Calculated properties

We ran optB88-vdW on a (100)-oriented surface of RhZnLaGe₂ (I4̄m2, No. 119) (8.3 Å film) and found that its E_vac − E_F is 3.7 eV. We ran HSE06 on a (110)-oriented surface of Cu₂ScMg (Fm3̄m, No. 225) (4.5 Å film) and found that its E_vac − E_F is 3.5 eV. When a (101̄1)-oriented surface of Cu₂Ni₃ (R3̄m, No. 166) (4.3 Å film) is calculated with r2SCAN, the E_vac − E_F is 4.5 eV. We ran LDA on a (100)-oriented surface of NiIr₈ (I4/mmm, No. 139) (8.1 Å film) and found that its E_vac − E_F is 4.6 eV. When a (010)-oriented surface of BiIrP (P2₁/c, No. 14) (9.4 Å film) is calculated with PBEsol, the E_vac − E_F is 4.7 eV. We ran PBEsol on a (110)-oriented film of PdPtTe₄ (about 12 Å thick (on the ordered crystal's own axes), with S for the outermost Te) and found that its E_vac − E_F is 4.9 eV. When a (112̄0)-oriented surface of ZnZr₂N (R3̄m, No. 166) (6.5 Å film) is calculated with PBEsol, the E_vac − E_F is 3.1 eV. We ran WC on a (101̄0)-oriented surface of Al₃PdMg₃Ge₂ (P6̄2m, No. 189) (11.7 Å film) and found that its E_vac − E_F is 3.9 eV. When a (001)-oriented film of SnLa₂O (about 9 Å thick (on the ordered crystal's own axes)) is calculated with optB88-vdW, the E_vac − E_F is 2.8 eV. We ran HISS on the (10-11) surface of Ni3Ge2 (R-3m) (8.3 Å film) and found that its E_vac − E_F is 4.7 eV. We ran HSE12s on a (101̄0)-oriented surface of HfCaN₂ (R3̄m, No. 166) (9.4 Å film) (remark: doubtful) and found that its E_vac − E_F is 4.0 eV. We ran HSE06 on a (112̄0)-oriented surface of Sn₂Ni₃Zr₂ (R3m, No. 160) (4.3 Å film) and found that its E_vac − E_F is 4.0 eV. We ran HSE06 on the (100) surface of Nb6WPd (I4/mmm) (11.4 Å film) and found that its E_vac − E_F is 4.3 eV. When a (110)-oriented surface of BiAuPd₂ (Fm3̄m, No. 225) (7.0 Å film) is calculated with SCAN+rVV10, the E_vac − E_F is 4.7 eV. When a (111)-oriented surface of AuCu3-type Pb₃U (Pm3̄m, No. 221) (10.9 Å film) is calculated with PBEsol+SOC (remark: not the ground state; doubtful), the E_vac − E_F is 3.8 eV. We ran MS-B86bl on the (10-10) surface of MgZrSb2 (P-3m1) (3.5 Å film) and found that its E_vac − E_F is 4.2 eV. We ran LDA on a (001)-oriented film of Pd₂Te (about 12 Å thick, with Pt for the outermost Pd) and found that its E_vac − E_F is 5.3 eV. We ran r2SCAN on a (100)-oriented surface of Ni₃Rh (Pmmn, No. 59) (8.2 Å film) and found that its E_vac − E_F is 5.0 eV. When a (001)-oriented surface of Ta₃Hf₂ (C2/m, No. 12) (11.6 Å film) is calculated with r2SCAN, the E_vac − E_F is 3.4 eV. We ran MS0 on the point defect V_In[0] in a sheet of InSe₂ (24-atom cell) (remark: doubtful) and found that its E_vac − E_F is 5.5 eV. We ran PBEsol on a (010) film of Cr2O3 (about 8 Å thick, with Mn for the outermost Cr) and found that its E_vac − E_F is 4.3 eV. We ran PBEsol on the (100) surface of HfWO4 (Cmmm) (13.5 Å film) and found that its E_vac − E_F is 4.7 eV. When a (101)-oriented surface of Al₃Cu₂Ru (P4/mmm, No. 123) (14.2 Å film) is calculated with LDA, the E_vac − E_F is 4.7 eV. We ran PBEsol on a (100)-oriented surface of FeMnYSi₂ (I4̄m2, No. 119) (3.8 Å film) and found that its E_vac − E_F is 4.0 eV.